{"compound": "ordered InP0.8As0.2(11-20) surface", "space_group": "R3m, rhombohedral", "system": "6.4 Å thick", "method": "MACE-MPA-0 (machine-learned potential)", "E_surf [J/m²]": 0.54}
{"compound": "CuSn4", "space_group": "Ccce", "system": "(110) surface, 11.1 Å film", "method": "MACE-MPA-0 (machine-learned potential)", "E_surf [J/m²]": 0.36}
{"compound": "Li3Ga2", "space_group": "R-3m", "system": "(0001) surface, 18.4 Å film", "method": "MS2", "computed band gap Eg [eV]": 0.00}
{"compound": "chalcopyrite P2SnZn", "space_group": "I-42d, tetragonal", "system": "gold on the zinc site (Au_Zn), site fraction 1/8", "method": "PBE+D3(BJ)", "remark": "doubtful: it includes the strain energy of another functional's geometry", "substitution energy E_sub [eV]": 1.10}
{"compound": "ordered InP0.4Sb0.6", "space_group": "Imm2, orthorhombic", "method": "PET-MAD-S 1.6 (machine-learned potential)", "atomic volume [Å³/atom]": 30.9}
{"compound": "Co2Si2Th(100) surface", "space_group": "I4/mmm, tetragonal", "system": "6.0 Å thick", "method": "rVV10", "DOS within ~0.2 eV of EF [states/eV per atom]": 0.861, "largest local magnetic moment (spin contribution) [μ_B]": 0.000}
{"compound": "AlInO3", "space_group": "R32, rhombohedral", "method": "GW (G0W0 from PBE)", "computed band gap Eg [eV]": 4.29}
{"compound": "AlB6N7", "space_group": "R3, rhombohedral", "system": "carbon on the nitrogen site (C_N) (site 2 of 3), site fraction 1/28", "method": "DFT (r2SCAN)", "remark": "doubtful: it includes the strain energy of another functional's geometry", "substitution energy E_sub [eV]": 4.32}
{"compound": "InGa2AlAs2N2", "space_group": "Cm", "method": "hybrid DFT (HSE06)", "computed band gap Eg [eV]": 0.00}
{"compound": "ordered Hf0.5Zr0.5N", "space_group": "P-6m2, hexagonal", "method": "DFT (PBE)", "DOS within ~0.4 eV of EF [states/eV per atom]": 0.258}
{"compound": "Mo2W(001) surface", "space_group": "Fmmm, orthorhombic", "system": "6.7 Å thick", "method": "DFT (PBEsol)", "vacuum work function [eV]": 4.77}
{"compound": "HfSSe", "space_group": "P2/m, monoclinic", "method": "DFT (LDA)", "remark": "doubtful: it includes the strain energy of another functional's geometry", "mixing enthalpy with respect to P-3m1 HfS2 and P-3m1 HfSe2 [meV per atom]": 2.767}
{"compound": "CuAu-I ordered InGaAs2", "space_group": "P-4m2", "system": "Si substituting for Ga, 1 in 8", "method": "revPBE+D3(BJ)", "remark": "doubtful: it includes the strain energy of another functional's geometry", "substitution energy E_sub [eV]": 1.28}
{"compound": "cuprite-type Ag2O(111) surface", "system": "8.1 Å thick", "method": "BLYP", "ionization energy [eV]": 4.87}
{"compound": "Al2GaP3(11-20) surface", "space_group": "P3m1, trigonal", "system": "7.7 Å thick", "method": "DFT (LDA)", "ionization energy [eV]": 5.79}
{"compound": "CNZr3", "space_group": "R-3, rhombohedral", "system": "scandium on the zirconium site (Sc_Zr), site fraction 1/18", "method": "DFT (PBEsol)", "substitution energy E_sub [eV]": 0.32}
{"compound": "GeP3", "space_group": "R-3m", "system": "neutral Ge vacancy, 32-atom cell", "method": "DFT (PBEsol)", "average outward breathing displacement of the defect's nearest neighbours [Å]": 0.065, "largest displacement magnitude among host-lattice atoms [Å]": 0.096}
{"compound": "SnSi2GeO8", "space_group": "P1", "system": "neutral O vacancy (site 2 of 8), 24-atom cell, from the pure elements", "method": "DFT (PBEsol)", "energy of formation [eV]": 3.51}
{"compound": "Ag2F", "space_group": "P-3m1, trigonal", "system": "oxygen on the fluorine site (O_F), site fraction 1/9", "method": "WC", "remark": "doubtful: it includes the strain energy of another functional's geometry", "substitution energy E_sub [eV]": 1.92}
{"compound": "Mo3RuSi4", "space_group": "P-6m2", "method": "DFT (PBE)", "DOS within ~0.4 eV of EF [states/eV per atom]": 0.377}
{"compound": "HfGeO4", "space_group": "I41/a", "method": "DFT (PBEsol)", "computed widest band gap in the vicinity of the Fermi level [eV]": 3.989, "computed HOMO-LUMO gap [eV]": 3.989}
{"compound": "Rh(111) surface", "system": "10.9 Å thick", "method": "DFT (PBE)", "remark": "doubtful: the k-mesh, or the interpolation on it, may be too coarse", "DOS within ~0.2 eV of EF [states/eV per atom]": 1.617}
{"compound": "NbS4W", "space_group": "P-6m2, hexagonal", "system": "bromine on the sulfur site (Br_S) (next to 3 W), site fraction 1/16", "method": "PBE+D3(BJ)", "DOS within ~0.4 eV of EF [states/eV per atom]": 0.355}
{"compound": "AuCdSn2", "space_group": "P-3m1, trigonal", "system": "neutral gold on the tin site (Au_Sn), 36-site supercell, all Δμ = 0 relative to the elemental phases", "method": "PET-MAD-S 1.6 (machine-learned potential)", "energy of formation [eV]": 0.07}